CCSD(T)//ωB97X-D3(BJ) run on H2O⁺ + AlCl + 2e⁻ fragmentation channel of gas-phase AlCl(OH2) under electron impact (remark: not checked against measurements) finished: Eth (thermochemical, 0 K) = 12.82 eV
DD-RSH-CAM run on 2H-molybdenum ditelluride (space group #194), B_i center (remark: a lower state may be missing; a charge may not be stable; this method missed its lab check on levels) finished: PL FWHM (300 K, electron capture, initial charge +1) = 0.24 eV
LAK on r2SCAN geometries run on amorphous In-Ga-Zn-O (In:Ga:Zn = 1:4:1), O atom (bonded to 3 Ga and 1 Zn; 3.06 Å from the defect) at interstitial H (charge +1; as a hydroxyl; nearest metals Ga at 2.5 Å, In at 2.7 Å, Ga at 2.8 Å, In at 3.1 Å and Ga at 3.2 Å) (remark: such values missed their lab check; a learned potential made the glass) finished: ¹⁷O quadrupole coupling constant (C_Q) = 2.87 MHz
PBEsol on r2SCAN+rVV10 geometries run on yttrium replacing hafnium paired with a vacancy of oxygen at the 180-degree domain wall on (100) in polar orthorhombic (Pca21) HfO2, with the tetragonal pattern reversed and the polar layers in register, charge +1, defect at (0, 0, 0) and (0.25, -0.25, -0.25) of the non-polar parent's cell, 3-fold O site, one defect per 51 Å² of wall, wall moving with oxygen crossing the cation plane (remark: not checked against measurements) finished: barrier to domain-wall motion in the defect-free reference, same wall area = 0.103 eV
B2GP-PLYP-D3(BJ)//ωB97X-D3(BJ) run on GeI2⁻ formation by electron attachment to gas-phase GeFI2 with loss of a neutral fluorine atom (remark: not checked against measurements) finished: Eth (thermochemical, 0 K) = 1.59 eV
HSE run on cubic perovskite strontium titanate, W_i center (remark: a lower state may be missing; a further charge may be stable; this method missed its lab check) finished: maximum stable charge state, q_max = 6 e, minimum stable charge state = 0.00 e
r2SCAN on r2SCAN+rVV10 geometries run on adsorbate-free Pt (111) facet, surface Pt atom (bonded to 9 Pt, and to Mo of the adsorbate; 0.1 Å above the adsorbate-free surface's top heavy atom; one of 2 alike) beside the adsorbed product of the step MoO2Cl* → MoO2* + Cl* (earlier: MoO2Cl2 dissociates at its bond to Cl), coverage 0.94 per nm² (remark: the program warned about the relaxation's electronic state; the product may have lower forms) finished: ground-state Bader charge of Pt = -0.26 e, net Bader charge of the core-ionized platinum atom, core-hole charge included = -0.20 e
rev-vdW-DF2//r2SCAN+rVV10 run on bare (110) face of molybdenum, reaction AlEt3 → AlEt2* + Et* (AlEt3 = triethylaluminium), 1.12 nm² cell (remark: r2SCAN+rVV10 missed its lab check on barriers) finished: activation energy from the adsorbed state = 0.11 eV, saddle-point energy relative to the isolated reactants = -2.15 eV
r2SCAN ΔSCF on r2SCAN+rVV10 geometries run on amorphous InGaZnO4 with 6.9 OH groups/nm², surface O atom (bonded to H and Ga, and to Si of the adsorbate; 1.4 Å below the adsorbate-free surface's top heavy atom) beside intact adsorbed SiH3(NMe2), coverage 0.86 per nm² (remark: its lab check passed, but had no case like this; one small patch, and a learned potential made the glass; the surface is metastable, as it has a lower form; partly dissociated, with a bond stretched by over 18%) finished: O 1s XPS binding energy referred to the vacuum level of the surface before adsorption and calibrated to a single measured peak = 537.26 eV, ΔBE(O 1s) vs. the substrate peak = 2.71 eV, ΔBE_initial(O 1s) vs. substrate peak = 1.28 eV, O 1s final-state shift vs. the substrate line = 1.43 eV
HSE06 on r2SCAN geometries run on amorphous In-Ga-Zn-O (In:Ga:Zn = 10:1:1), O atom (bonded to 4 In at 2.08 to 2.37 Å), defect-free, quenched sample 3 (remark: such values missed their lab check; a learned potential made the glass; the sign means little, as η is near 1) finished: ¹⁷O quadrupole coupling constant (C_Q) = 2.88 MHz
RPBE run on δ-Ni2Si(010) / 4 atomic planes of hcp Ru(0001) / δ-Ni2Si(010) junction, listed from the bottom up, matched at 2:11:2 surface cells, strained by up to 2.3%, each crystal's close-packed rows turned from the last one's by 1° then 1° (remark: the same calculation in r2SCAN missed its lab check; an idealized interface) finished: ideal work of adhesion between the ruthenium layer and the Ni2Si above it = 3.51 J/m2
PBEsol on rescaled r2SCAN geometries (VASP) run on germanium (space group #194), substitutional Zr on the Ge site at the I3 (T2) (0001) stacking fault, charge 0 (remark: not checked against measurements; a lower structure may be missing) finished: ΔE_seg (site adjacent to the fault plane, nearest position, negative = segregation favored) = 0.612 eV, segregation energy at the lowest-energy site near the fault (negative = bound) = -0.002 eV
r²SCAN run on amorphous In-Ga-Zn-O (In:Ga:Zn = 1:1:2), O atom (bonded to 1 Ga and 2 Zn at 1.84 to 1.92 Å), defect-free, quenched sample 5 (remark: such values missed their lab check; a learned potential made the glass) finished: ¹⁷O quadrupole coupling constant (C_Q) = 5.43 MHz, ηQ = 0.39
transition-state theory on rev-vdW-DF2//r2SCAN+rVV10 run on hydroxylated α-Al2O3(0001) surface (15.3 bridging OH nm⁻²), reaction (O)2AlCl* + H2O → (O)2Al(OH)* + HCl (co-reactant's ligand exchange; following O-H* + AlCl3 → O-AlCl2* + HCl and then O-H* + O-AlCl2* → (O)2AlCl* + HCl; the grafted Al is bonded to two O and one OH of the surface), 1.37 nm² cell (remark: r2SCAN+rVV10 missed its lab check on barriers; the products lie above the transition state; the saddle may be that of another motion) finished: log10 of the gas-surface reaction rate in s⁻¹ per free site at a reactant gas pressure of 1 Torr and 100 °C = 3.8, log10 of the gas-surface reaction rate in s⁻¹ per free site at a reactant gas pressure of 1 Torr and 200 °C = 3.4, log10 of the gas-surface reaction rate in s⁻¹ per free site at a reactant gas pressure of 1 Torr and 300 °C = 3.2, log10 of the gas-surface reaction rate in s⁻¹ per free site at a reactant gas pressure of 1 Torr and 400 °C = 3.1, log10 k (s⁻¹) for barrier crossing from the adsorbed state, 100 °C = 6.5, log10 k (s⁻¹) for barrier crossing from the adsorbed state, 200 °C = 7.7
ωB97X-D3(BJ) run on gaseous LaCl2, name: lanthanum dichloride finished: Hirshfeld charge on La = 0.64 e, Hirshfeld charge on each Cl atom = -0.32 e, Hirshfeld Nα − Nβ for the La atom = 0.97, Hirshfeld spin density on each chlorine atom = 0.02
HSE06 at r2SCAN's lattice run on low quartz (silica), nearest-neighbor N_O–Sn_Si pair, charge -1, C1 symmetry, atom: the defect's N, with 1 Si and 1 Sn as neighbours finished: Einstein wavenumber ν̃_E in the stiffest direction with the remaining atoms held fixed = 1025 cm⁻¹
B2GP-PLYP-D3(BJ)//ωB97X-D3(BJ) run on electron-impact ion-pair formation from gas-phase NbFCl3 giving NbCl3⁺ and F⁻ (remark: not checked against measurements) finished: Eth (thermochemical, 0 K) = 10.15 eV
rev-vdW-DF2 run on Al(CH3CH(CH2)CH3)F2(ads) on Al3Ti(110) with outermost Al layer (remark: this method missed its lab check on binding energies) finished: Gibbs free energy change on adsorption (harmonic) at 200 °C and 10 Pa = -0.61 eV, Gibbs free energy change on adsorption (harmonic) at 300 °C and 10 Pa = -0.32 eV, Gibbs free energy change on adsorption (harmonic) at 400 °C and 10 Pa = -0.04 eV
r2SCAN with HSE06 band edges run on yttrium aluminum nitride (YAl3N4) (space group #8), S_N center, an ordered alloy, on the 2a site with 4 Al neighbours at a mean 2.02 Å, in the growth that favours it most, with chemical potentials relative to the elements of -3.52 eV for S and -2.89 eV for N (remark: the host itself is unstable; the chemical potentials are unsure; not converged with the cell's size; not checked against measurements) finished: defect formation energy ΔHD,q (q = +1, EF = EV) = -2.40 eV, defect formation energy ΔHD,q (q = -1, EF = EV) = 5.58 eV, E_form (EF at midgap) = -0.55 eV
harmonic transition-state theory on optB88-vdW//rev-vdW-DF2 run on RuSi(110) (CsCl type, Ru/Si-terminated): cyclo[CH(SiI3)CHCHCHCH]* → cyclo[CH(SiI2)CHCHCHCH]* + I* (remark: the same calculation in rev-vdW-DF2 missed its lab check on barriers) finished: log10 kf(200 °C) in s⁻¹ = 10.9, log10 kf(300 °C) in s⁻¹ = 11.2, log10 kf(400 °C) in s⁻¹ = 11.5, 300 °C reverse rate constant per site at unit coverages, log10(k/s⁻¹) = -5.1, log10 of the reactive sticking coefficient at 300 °C = 0.0
RPBE on r2SCAN geometries run on titanium disilicide (space group #70), Pt_i center (remark: not checked against measurements) finished: E_sol(Pt) vs. bulk Pt = 1.44 eV
HSE06-D3(BJ)//r2SCAN+rVV10 run on HfF4(100), reaction Hf(Me2amd)2* + F* + H(Me2amd)(g) → Hf(Me2amd)3* + HF(g) (Me2amd = N,N'-dimethylacetamidinate) at a top Hf atom (originally bonded to 6 F), 1.52 nm² cell (remark: not checked against measurements; a state may be metastable) finished: energy of reaction for ligand uptake = 0.82 eV
harmonic transition-state theory on rev-vdW-DF2 run on reaction of Al(CH3CH(CH2)CH3)3Br* with ScBr2* to give Al(CH3CH(CH2)CH3)2Br* and Sc(CH3CH(CH2)CH3)Br2* on the Al/Sc-terminated (111) surface of Al3Sc (remark: this method missed its lab check on barriers; the saddle is only one stage's, and another may be higher; DFT didn't follow the whole path) finished: lg(kf/s⁻¹) at 200 °C, site-normalised, unit coverages = 6.5, lg(kf/s⁻¹) at 300 °C, site-normalised, unit coverages = 7.8, lg(kf/s⁻¹) at 400 °C, site-normalised, unit coverages = 8.6, 300 °C reverse rate constant per site at unit coverages, log10(k/s⁻¹) = 0.8
B2GP-PLYP-D3(BJ)//ωB97X-D3(BJ) run on gas-phase dissociation SiH3CH2SiH2Me → SiH3CHSiH2CH3 + H, parent molecule: 1,3-disilabutane (remark: not checked against measurements) finished: bond dissociation energy D_0 = 4.12 eV
B2GP-PLYP-D3(BJ)//ωB97X-D3(BJ) run on gas-phase dissociative electron attachment e⁻ + ZnCl(iPr-amd) → ZnCl⁻ + iPr-amd, iPr-amd: N,N'-diisopropylacetamidinato (remark: not checked against measurements) finished: Eth (thermochemical, 0 K) = 1.85 eV
r2SCAN+rVV10 run on Ce:ZrO2, tetragonal P42/nmc, 6.25% cation-site substitution, dopants ordered into adjacent cation planes in turn perpendicular to the polar-phase c axis, stress-free, Zr30Ce2O64 cell (remark: this method missed its lab check) finished: ΔE relative to the polar Pca2_1 phase = 13.8 meV per formula unit
optB88-vdW//rev-vdW-DF2 run on Ti(HBr)NBr3(ads) on TiN(100) with N/Ti termination (remark: the same calculation in rev-vdW-DF2 missed its lab check) finished: ΔE_form (ref. Ti(s), HBr(g), NH3(g), H2(g)) = -7.54 eV
ωB97M-V//r2SCAN+rVV10 run on bare monoclinic HfO2(-111), reaction Hf* + MoF6(g) → [1 Mo in Hf's place, with 2 F adsorbed]* + HfF4(g) at a top Hf atom (originally bonded to 6 O), 1.31 nm² cell (remark: not checked against measurements) finished: reaction energy ΔE of the surface conversion = -2.41 eV
DD-r2SCAN run on α-gallium nitride, H_i center, net spin 1 μB at charge 0 and 0 μB at charge -1 (remark: one charge is never the lowest (negative U); such values missed their lab check) finished: emission bandwidth at 0 K for hole capture by a center of charge -1 = 0.45 eV
scalar-relativistic r2SCAN run on two-atom system of uncharged Na and Co in free space, lowest electronic state found, head-on collision, by centre-of-mass energy (remark: not checked against measurements; r2SCAN's free Co atom has a configuration that isn't the lowest in CCSD(T)) finished: r_min at 1 eV = 1.761 Å, r_min at 3 eV = 1.587 Å, r_min at 10 eV = 1.337 Å, r_min at 30 eV = 1.099 Å, r_min at 100 eV = 0.849 Å
PBE0-D3(BJ)//ωB97X-D3(BJ) run on gas-phase dissociation B(CH2tBu)Cl2 → BCl2 + CH2tBu (remark: not checked against measurements) finished: bond dissociation energy D_0 = 4.25 eV
optB88-vdW//rev-vdW-DF2 run on CFO* dissociation to CO* + F* at the (0001) surface of cobalt (remark: the same calculation in rev-vdW-DF2 missed its lab check) finished: forward activation barrier from the adsorbed reactant = 0.23 eV